At the DFT-r2SCAN level, AcMg4In2 (space group R-3m) shows a number of 5p electrons per indium atom in filled states of 3.3 and an indium 5p band centre (filled states only, Fermi level at zero) of -2.07 eV.
At the DFT-r2SCAN level, the niobium vanadium germanide NbVGe₄ (space group C2/m) shows a number of 4d electrons per niobium atom in filled states of 4.5, a niobium 4d band centre (filled states only, Fermi level at zero) of -2.19 eV, a number of 3d electrons per vanadium atom in filled states of 4.0, a vanadium 3d band centre (filled states only, Fermi level at zero) of -1.32 eV, a number of 4s electrons per germanium atom in filled states of 1.4 and a germanium 4s band centre (filled states only, Fermi level at zero) of -8.21 eV.
According to r2SCAN+rVV10, monoclinic C<sub>4</sub>H<sub>6</sub>N<sub>4</sub>O (space group P2<sub>1</sub>/c) has a number of 2p electrons per nitrogen atom in filled states of 3.9 and a centre of gravity of the occupied N 2p states with respect to the top of the valence band of -5.36 eV.
At the r2SCAN+rVV10 level, monoclinic C<sub>10</sub>H<sub>8</sub>Br<sub>2</sub>CdCl<sub>2</sub>N<sub>2</sub> (space group P2<sub>1</sub>/c) shows a number of 2p electrons per nitrogen atom in filled states of 3.6, a centre of gravity of the occupied N 2p states with respect to the top of the valence band of -3.89 eV, a number of 1s electrons per hydrogen atom in filled states of 0.7, a centre of gravity of the occupied H 1s states with respect to the top of the valence band of -5.61 eV, a number of 4d electrons per cadmium atom in filled states of 10 and a centre of gravity of the occupied Cd 4d states with respect to the top of the valence band of -6.21 eV.
According to DFT-r2SCAN, hexagonal SrMgGe (space group P-62m) has a number of 4s electrons per germanium atom in filled states of 1.7, a germanium 4s band centre (filled states only, Fermi level at zero) of -8.10 eV, a number of 4p electrons per germanium atom in filled states of 4.3 and a germanium 4p band centre (filled states only, Fermi level at zero) of -1.77 eV.
According to DFT-r2SCAN, cubic VCr<sub>3</sub> (space group Fm-3m) has a number of 3d electrons per vanadium atom in filled states of 3.9, a vanadium 3d band centre (filled states only, Fermi level at zero) of -1.35 eV, a number of 3d electrons per chromium atom in filled states of 5.1 and a chromium 3d band centre (filled states only, Fermi level at zero) of -1.79 eV.
At the r2SCAN+rVV10 level, rhombohedral K<sub>4</sub>NpPu<sub>3</sub>S<sub>8</sub> (space group R-3m) shows a number of 3p electrons per potassium atom in filled states of 6.0, a centre of gravity of the occupied K 3p states with respect to the top of the valence band of -14.31 eV, a number of 6d electrons per neptunium atom in filled states of 1.9, a number of 5f electrons per neptunium atom in filled states of 4.2, a centre of gravity of the occupied Np 5f states with respect to the top of the valence band of -0.41 eV and a number of 6d electrons per plutonium atom in filled states of 2.0.
According to DFT-r2SCAN, Ba2AmSbO6 (space group R-3) has a number of 5p electrons per barium atom in filled states of 5.9, a centre of gravity of the occupied Ba 5p states with respect to the top of the valence band of -13.06 eV, a number of 6d electrons per americium atom in filled states of 1.3, a centre of gravity of the occupied Am 6d states with respect to the top of the valence band of -4.50 eV, a number of 5f electrons per americium atom in filled states of 6.3 and a centre of gravity of the occupied Am 5f states with respect to the top of the valence band of -0.84 eV.
According to DFT-r2SCAN, trigonal Tl<sub>2</sub>Pd<sub>3</sub>PtS<sub>6</sub> (space group P-3m1) has a number of 6s electrons per thallium atom in filled states of 1.9, a centre of gravity of the occupied Tl 6s states with respect to the top of the valence band of -4.66 eV, a number of 6p electrons per thallium atom in filled states of 0.9, a number of 4d electrons per palladium atom in filled states of 8.9, a centre of gravity of the occupied Pd 4d states with respect to the top of the valence band of -2.82 eV and a number of 5d electrons per platinum atom in filled states of 8.2.
According to DFT-r2SCAN, LuScO3 (space group P63/mmc) has a number of 2p electrons per oxygen atom in filled states of 5.0 and a centre of gravity of the occupied O 2p states with respect to the top of the valence band of -2.23 eV.
According to DFT-r2SCAN, rhombohedral Y<sub>8</sub>As<sub>4</sub>PS<sub>3</sub> (space group R-3m) has a number of 4d electrons per yttrium atom in filled states of 2.0, a number of 4s electrons per arsenic atom in filled states of 1.5, an arsenic 4s band centre (filled states only, Fermi level at zero) of -11.32 eV, a number of 4p electrons per arsenic atom in filled states of 4.0, an arsenic 4p band centre (filled states only, Fermi level at zero) of -3.18 eV and a number of 3p electrons per phosphorus atom in filled states of 4.0.
According to DFT-r2SCAN, hexagonal Pt<sub>2</sub>Zn<sub>3</sub>Sn<sub>2</sub> (space group P6<sub>3</sub>/mmc) has a number of 5d electrons per platinum atom in filled states of 9.2, a platinum 5d band centre (filled states only, Fermi level at zero) of -3.91 eV, a number of 3d electrons per zinc atom in filled states of 10, a zinc 3d band centre (filled states only, Fermi level at zero) of -7.67 eV, a number of 5s electrons per tin atom in filled states of 1.5 and a tin 5s band centre (filled states only, Fermi level at zero) of -7.69 eV.
According to DFT-r2SCAN, tetragonal YHfAl (space group P4/nmm) has a number of 4d electrons per yttrium atom in filled states of 1.9, an yttrium 4d band centre (filled states only, Fermi level at zero) of -1.30 eV, a number of 5d electrons per hafnium atom in filled states of 3.0, a hafnium 5d band centre (filled states only, Fermi level at zero) of -1.36 eV, a number of 3p electrons per aluminum atom in filled states of 2.5 and an aluminum 3p band centre (filled states only, Fermi level at zero) of -1.62 eV.
At the DFT-r2SCAN level, Ti3SiN4 (space group Pm-3m) shows a number of 3d electrons per titanium atom in filled states of 2.4, a titanium 3d band centre (filled states only, Fermi level at zero) of -3.95 eV, a number of 3p electrons per silicon atom in filled states of 1.2, a silicon 3p band centre (filled states only, Fermi level at zero) of -7.54 eV, a number of 2p electrons per nitrogen atom in filled states of 4.2 and a nitrogen 2p band centre (filled states only, Fermi level at zero) of -5.77 eV.
According to DFT-r2SCAN, monoclinic Hf<sub>2</sub>TiNi<sub>2</sub>Pd<sub>2</sub>As<sub>4</sub> (space group Pm) has a number of 5d electrons per hafnium atom in filled states of 3.1, a hafnium 5d band centre (filled states only, Fermi level at zero) of -3.31 eV, a number of 3d electrons per titanium atom in filled states of 2.9, a titanium 3d band centre (filled states only, Fermi level at zero) of -2.31 eV, a number of 3d electrons per nickel atom in filled states of 8.9 and a nickel 3d band centre (filled states only, Fermi level at zero) of -2.22 eV.
According to DFT-r2SCAN, tetragonal Hf<sub>3</sub>MnCo<sub>2</sub> (space group P4/mmm) has a number of 5d electrons per hafnium atom in filled states of 3.2, a hafnium 5d band centre (filled states only, Fermi level at zero) of -2.32 eV, a number of 3d electrons per manganese atom in filled states of 6.0, a manganese 3d band centre (filled states only, Fermi level at zero) of -1.19 eV, a number of 3d electrons per cobalt atom in filled states of 7.8 and a cobalt 3d band centre (filled states only, Fermi level at zero) of -2.28 eV.
According to DFT-r2SCAN, TiNb2Pt (space group P42/mmc) has a number of 3d electrons per titanium atom in filled states of 2.8, a titanium 3d band centre (filled states only, Fermi level at zero) of -1.50 eV, a number of 4d electrons per niobium atom in filled states of 4.3, a niobium 4d band centre (filled states only, Fermi level at zero) of -2.34 eV, a number of 5d electrons per platinum atom in filled states of 8.7 and a platinum 5d band centre (filled states only, Fermi level at zero) of -4.39 eV.
At the r2SCAN+rVV10 level, monoclinic MnN<sub>4</sub>H<sub>8</sub>Cl<sub>2</sub> (space group C2/m) shows a number of 3d electrons per manganese atom in filled states of 5.2, a centre of gravity of the occupied Mn 3d states with respect to the top of the valence band of -2.28 eV, a number of 2p electrons per nitrogen atom in filled states of 3.9, a centre of gravity of the occupied N 2p states with respect to the top of the valence band of -6.85 eV, a number of 1s electrons per hydrogen atom in filled states of 0.4 and a centre of gravity of the occupied H 1s states with respect to the top of the valence band of -8.07 eV.
At the DFT-r2SCAN level, Na2FeS2 (space group Ibam) shows a number of 3d electrons per iron atom in filled states of 6.4, a centre of gravity of the occupied Fe 3d states with respect to the top of the valence band of -2.96 eV, a number of 3p electrons per sulfur atom in filled states of 5.1 and a centre of gravity of the occupied S 3p states with respect to the top of the valence band of -3.03 eV.
According to DFT-r2SCAN, monoclinic Cr<sub>2</sub>Pd<sub>4</sub>Pt<sub>3</sub> (space group C2/m) has a number of 3d electrons per chromium atom in filled states of 4.8, a chromium 3d band centre (filled states only, Fermi level at zero) of -1.88 eV, a number of 4d electrons per palladium atom in filled states of 9.3, a palladium 4d band centre (filled states only, Fermi level at zero) of -2.97 eV, a number of 5d electrons per platinum atom in filled states of 9.0 and a platinum 5d band centre (filled states only, Fermi level at zero) of -3.25 eV.
At the DFT-r2SCAN level, monoclinic AuInAs<sub>2</sub> (space group P2/m) shows a number of 5d electrons per gold atom in filled states of 9.5, a gold 5d band centre (filled states only, Fermi level at zero) of -5.29 eV, a number of 5s electrons per indium atom in filled states of 1.5, an indium 5s band centre (filled states only, Fermi level at zero) of -4.69 eV, a number of 5p electrons per indium atom in filled states of 1.5 and a number of 4s electrons per arsenic atom in filled states of 1.7.
At the DFT-r2SCAN level, K2GeTe3O12 (space group R-3m) shows a number of 3p electrons per potassium atom in filled states of 6.0, a centre of gravity of the occupied K 3p states with respect to the top of the valence band of -11.42 eV, a number of 4s electrons per germanium atom in filled states of 0.5, a centre of gravity of the occupied Ge 4s states with respect to the top of the valence band of -8.13 eV, a number of 4p electrons per germanium atom in filled states of 1.0 and a centre of gravity of the occupied Ge 4p states with respect to the top of the valence band of -5.10 eV.
According to DFT-r2SCAN, rhombohedral La<sub>6</sub>RhIr<sub>2</sub>Pd (space group R3) has a number of 5d electrons per lanthanum atom in filled states of 2.0, a lanthanum 5d band centre (filled states only, Fermi level at zero) of -2.23 eV, a number of 4f electrons per lanthanum atom in filled states of 0.2, a lanthanum 4f band centre (filled states only, Fermi level at zero) of -2.27 eV, a number of 4d electrons per rhodium atom in filled states of 8.3 and a rhodium 4d band centre (filled states only, Fermi level at zero) of -2.69 eV.
At the r2SCAN+rVV10 level, Ca2AgSb (space group Fm-3m) shows a number of 4d electrons per silver atom in filled states of 9.9, a silver 4d band centre (filled states only, Fermi level at zero) of -5.39 eV, a number of 5s electrons per antimony atom in filled states of 1.8, an antimony 5s band centre (filled states only, Fermi level at zero) of -10.00 eV, a number of 5p electrons per antimony atom in filled states of 4.7 and an antimony 5p band centre (filled states only, Fermi level at zero) of -3.10 eV.
At the r2SCAN+rVV10 level, orthorhombic La<sub>5</sub>RuTe<sub>2</sub> (space group Pbam) shows a number of 5s electrons per tellurium atom in filled states of 1.6, a tellurium 5s band centre (filled states only, Fermi level at zero) of -12.30 eV, a number of 5p electrons per tellurium atom in filled states of 4.3 and a tellurium 5p band centre (filled states only, Fermi level at zero) of -4.14 eV.
According to r2SCAN+rVV10, orthorhombic BiN<sub>2</sub>F<sub>5</sub> (space group Immm) has a number of 6s electrons per bismuth atom in filled states of 0.9, a centre of gravity of the occupied Bi 6s states with respect to the top of the valence band of -7.73 eV, a number of 6p electrons per bismuth atom in filled states of 0.8, a centre of gravity of the occupied Bi 6p states with respect to the top of the valence band of -3.09 eV, a number of 2p electrons per nitrogen atom in filled states of 3.0 and a centre of gravity of the occupied N 2p states with respect to the top of the valence band of -1.58 eV.
According to DFT-r2SCAN, rhombohedral Sc<sub>2</sub>Zn<sub>16</sub>Ge (space group R3m) has a number of 4p electrons per germanium atom in filled states of 3.9 and a germanium 4p band centre (filled states only, Fermi level at zero) of -3.75 eV.
According to DFT-r2SCAN, trigonal ordered Ge<sub>0.125</sub>Si<sub>0.875</sub>O<sub>2</sub> (space group P3<sub>1</sub>21) has a number of 2p electrons per oxygen atom in filled states of 5.2 and a centre of gravity of the occupied O 2p states with respect to the top of the valence band of -2.56 eV.
At the DFT-r2SCAN level, tetragonal Rh<sub>2</sub>AuIn<sub>2</sub> (space group P4/mbm) shows a number of 5p electrons per indium atom in filled states of 2.0 and an indium 5p band centre (filled states only, Fermi level at zero) of -3.72 eV.
At the DFT-r2SCAN level, tetragonal Sc<sub>2</sub>PdGe<sub>2</sub> (space group P4/mbm) shows a number of 4p electrons per germanium atom in filled states of 3.1 and a germanium 4p band centre (filled states only, Fermi level at zero) of -3.32 eV.
At the DFT-r2SCAN level, YCr2Si2 (space group I4/mmm) shows a number of 4d electrons per yttrium atom in filled states of 2.2, an yttrium 4d band centre (filled states only, Fermi level at zero) of -2.41 eV, a number of 3d electrons per chromium atom in filled states of 5.0, a chromium 3d band centre (filled states only, Fermi level at zero) of -1.99 eV, a number of 3p electrons per silicon atom in filled states of 3.1 and a silicon 3p band centre (filled states only, Fermi level at zero) of -3.04 eV.
According to DFT-r2SCAN, trigonal Ac<sub>3</sub>Mg<sub>2</sub>VO<sub>9</sub> (space group P-3m1) has a number of 2p electrons per oxygen atom in filled states of 4.9 and a centre of gravity of the occupied O 2p states with respect to the top of the valence band of -2.36 eV.